Computed values

CuC2O2N2H10Cl2 (P-1) by r2SCAN+rVV10 -> rms vibrational amplitude of Cu in the a direction at 298 K 0.143 Å, root-mean-square displacement of copper atoms along b at 298 K 0.131 Å, root mean square atomic displacement (Cu, ∥ c, 298 K) 0.131 Å, rms vibrational amplitude of C in the a direction at 298 K 0.158 Å, root-mean-square displacement of carbon atoms along b at 298 K 0.164 Å, root mean square atomic displacement (C, ∥ c, 298 K) 0.129 Å
Mg2BaO3 (Immm, No. 71) by r2SCAN -> rms vibrational amplitude of Ba in the a direction at 298 K 0.080 Å, root-mean-square displacement of barium atoms along b at 298 K 0.082 Å, root mean square atomic displacement (Ba, ∥ c, 298 K) 0.086 Å, rms vibrational amplitude of Mg in the a direction at 298 K 0.071 Å, root-mean-square displacement of magnesium atoms along b at 298 K 0.071 Å, root mean square atomic displacement (Mg, ∥ c, 298 K) 0.068 Å
RhMg2Ca (Pnma, No. 62) by r2SCAN -> rms vibrational amplitude of Ca in the a direction at 298 K 0.103 Å, root-mean-square displacement of calcium atoms along b at 298 K 0.120 Å, root mean square atomic displacement (Ca, ∥ c, 298 K) 0.104 Å, rms vibrational amplitude of Mg in the a direction at 298 K 0.107 Å, root-mean-square displacement of magnesium atoms along b at 298 K 0.100 Å, root mean square atomic displacement (Mg, ∥ c, 298 K) 0.111 Å
WTa3 (Immm, No. 71) by r2SCAN -> rms vibrational amplitude of Ta in the a direction at 298 K 0.062 Å, root-mean-square displacement of tantalum atoms along b at 298 K 0.057 Å, root mean square atomic displacement (Ta, ∥ c, 298 K) 0.057 Å, rms vibrational amplitude of W in the a direction at 298 K 0.057 Å, root-mean-square displacement of tungsten atoms along b at 298 K 0.055 Å, root mean square atomic displacement (W, ∥ c, 298 K) 0.054 Å
MgSeO4 (Cmce) by r2SCAN -> rms vibrational amplitude of O in the a direction at 298 K 0.118 Å, root-mean-square displacement of oxygen atoms along b at 298 K 0.104 Å, root mean square atomic displacement (O, ∥ c, 298 K) 0.094 Å
Y2MoO5 (Pnma) by r2SCAN+U -> rms vibrational amplitude of O in the a direction at 298 K 0.070 Å, root-mean-square displacement of oxygen atoms along b at 298 K 0.067 Å, root mean square atomic displacement (O, ∥ c, 298 K) 0.069 Å
K2PrCl5 (Pnma) by r2SCAN+rVV10 -> rms vibrational amplitude of K in the a direction at 298 K 0.152 Å, root-mean-square displacement of potassium atoms along b at 298 K 0.143 Å, root mean square atomic displacement (K, ∥ c, 298 K) 0.158 Å, rms vibrational amplitude of Pr in the a direction at 298 K 0.124 Å, root-mean-square displacement of praseodymium atoms along b at 298 K 0.100 Å, root mean square atomic displacement (Pr, ∥ c, 298 K) 0.111 Å
Ir2HfBa3O9 (P6_3/mmc, No. 194) by r2SCAN -> root mean square atomic displacement (Ba, ∥ c, 298 K) 0.084 Å, rms displacement of Ba perpendicular to c at 298 K 0.078 Å, root mean square atomic displacement (Hf, ∥ c, 298 K) 0.052 Å, rms displacement of Hf perpendicular to c at 298 K 0.054 Å, root mean square atomic displacement (Ir, ∥ c, 298 K) 0.048 Å, rms displacement of Ir perpendicular to c at 298 K 0.051 Å